Calculated properties

Within MS0, Ti2NiPtGe2 (space group P-4m2) is found to have a mixing energy relative to TiPtGe and TiNiGe in the F-43m structure of 22.64 meV atom⁻¹.